Computed values

1. one Cd atom on free-standing pristine monolayer InSe, where it lands, in a periodic sheet of 64 atoms: HSE06+rVV10 on r2SCAN+rVV10 geometries HOMO energy relative to the vacuum level on the atom's side -5.60 eV, ε_LUMO relative to E_vac on the atom's side -4.05 eV
2. gaseous TiF2(OH), name: difluoro(hydroxo)titanium: ωB97X-D3(BJ) Ti–F distance (center to ligand) 1.789 Å, Ti-O internuclear distance 1.782 Å, F-Ti-F bond angle 120 °, angle between the Ti–F and Ti–O bonds 120 °
3. the gas-phase dissociative electron attachment e⁻ + ZnMe(CH2tBu) → Zn(CH2tBu) + CH3⁻: ωB97M-V//ωB97X-D3(BJ) (remark: not checked against measurements) thermochemical threshold at 0 K 3.09 eV
4. zinc-blende AlP (#216), Ru interstitial (Ru(i)), atoms exchanged with reservoirs of the pure elements: rev-vdW-DF2 with HSE06 band edges (remark: a lower state may be missing; not checked against measurements) defect formation energy E^f for a mid-gap Fermi level 2.26 eV, thermodynamically stable charge state at EF = E_VBM + Eg/2 1 e
5. a-InGaZnO (In:Ga:Zn = 10:1:1), O atom (of a hydroxyl; neighbours In at 2.12 Å (which has 6 O), In at 2.12 Å (5 O); H at 0.992 Å; 0.99 Å from the defect) at interstitial H (charge -1; as a hydroxyl; nearest metals In at 2.6 Å, In at 2.6 Å, In at 2.6 Å, In at 2.7 Å and In at 3.4 Å): HSE06 ΔSCF on r2SCAN geometries (remark: a learned potential made the glass; it may ionize in a larger cell; metals trap two of the electrons, and in HSE06 such forms are almost never as stable as charge +1; without the cell's charged background, about 0.2 eV higher per unit of positive charge) O 1s core-level binding energy shift relative to the O average in the defect-free film 1.08 eV
6. a-InGaZnO (In:Ga:Zn = 1:1:4), O atom (bonded to 4 Zn; 3.59 Å from the defect) at an O vacancy (charge 0; the missing O was bonded to 4 Zn; nearest metals Zn at 1.7 Å, Zn at 1.9 Å, Zn at 1.9 Å, Zn at 3.0 Å and In at 3.4 Å): LAK on r2SCAN geometries (remark: such values missed their lab check; a learned potential made the glass; the sign means little, as η is near 1) ¹⁷O quadrupole coupling constant (C_Q) 1.26 MHz
7. a-InGaZnO (In:Ga:Zn = 5:1:6), In atom (bonded to 4 O; 2.70 Å from the defect) at interstitial H (charge -1; as a hydroxyl; nearest metals Zn at 2.3 Å, Zn at 2.4 Å, In at 2.7 Å, In at 2.7 Å and In at 3.1 Å): HSE06 on r2SCAN geometries (remark: such values missed their lab check, which had only other elements; a learned potential made the glass; metals trap two of the electrons, and in HSE06 such forms are almost never as stable as charge +1; includes a lasting rearrangement of the glass; the sign means little, as η is near 1) ¹¹⁵In NQCC (C_Q) 299 MHz
8. CuAl (#12), missing Al atom (v(Al)), Al(4i) site with dNN = 2.50 Å (to Cu), cell angle β = 125°: r2SCAN + defect scattering theory (remark: not checked against measurements) direction-averaged residual resistivity per atomic percent in the dilute limit 9.39 μΩ cm per at.%, specific residual resistivity along the a axis (dilute limit) 10.4 μΩ cm per at.%, specific residual resistivity along the b axis (dilute limit) 8.85 μΩ cm per at.%, residual resistivity increase per at.% of defects along [001], dilute limit 8.30 μΩ cm per at.%